Calculated properties

## Ga2AlPAs2 in Cm
DFT-r2SCAN results
E$_{f}$: -0.53 eV atom⁻¹

## Al$_{3}$In$_{5}$N$_{4}$P$_{4}$ in Cm
DFT-r2SCAN results
remark: doubtful: it includes the strain energy of another functional's geometry
E$_{f}$: -0.32 eV atom⁻¹

## ZnSe$_{2}$O$_{5}$ in Pbcn
PBE+D3(BJ) results
remark: doubtful: it includes the strain energy of another functional's geometry
E$_{f}$: -0.97 eV atom⁻¹
experiment: formation enthalpy -888.3 kJ/mol (single crystal, 298.15 K, solution calorimetry)

## monoclinic AlGaO3 in C2/m
DFT-r2SCAN results
remark: doubtful: it includes the strain energy of another functional's geometry
E$_{f}$: -2.66 eV atom⁻¹

## InGa$_{4}$P$_{5}$ in I$\bar{4}$
DFT-r2SCAN results
remark: doubtful: it includes the strain energy of another functional's geometry
E$_{f}$: -0.47 eV atom⁻¹

## CaMgSi in Pnma
DFT-PBE results
remark: doubtful: it includes the strain energy of another functional's geometry
E$_{f}$: -0.43 eV atom⁻¹

## MoP$_{4}$ in C2/c
DFT (LDA) results
remark: doubtful: it includes the strain energy of another functional's geometry
E$_{f}$: -0.44 eV atom⁻¹

## alpha-PbO2-type GeO$_{2}$
DFT-PBE results
remark: doubtful: it includes the strain energy of another functional's geometry
E$_{f}$: -1.56 eV atom⁻¹
experiment: GeO2 (hexagonal, P3121): formation enthalpy -551 kJ/mol (298 K)

## ZrPtSb2Br2 in Pm, sheet, 1 layer
PET-OMAD-S (machine-learned potential) results
remark: doubtful: it includes the strain energy of another functional's geometry
E$_{f}$: -0.62 eV atom⁻¹

## Y$_{4}$MgZnS$_{8}$ in F$\bar{4}$3m
PET-OMat-S+D3(BJ) (machine-learned potential) results
E$_{f}$: -1.91 eV atom⁻¹

## PbSi$_{2}$CGe$_{2}$ in Cm
PET-OMat-S (machine-learned potential) results
E$_{f}$: 0.45 eV atom⁻¹

## PdCuSn$_{2}$ in R3
PET-MAD-S 1.6 (machine-learned potential) results
E$_{f}$: -0.23 eV atom⁻¹